- amorphous phase of Al2O3, reaction Al-O + HF → Al-F + H-O of one molecule with one Al-O bond, at one 1.68 Å bond picked for a low product, with the attacked Al bonded to 4 O, and the leaving O to 2 Al at an angle of 125° to the bond, in the product: r2SCAN+rVV10 (remark: a learned potential made the glass; other bonds change too; the molecule falls apart with no barrier; the attacked bond doesn't fully break) distance from the attacked Al to the leaving O 1.88 Å, distance from the attacked Al to the molecule's F 1.84 Å, distance from the molecule's F to the transferred H 2.47 Å, distance from the leaving O to the transferred H 0.97 Å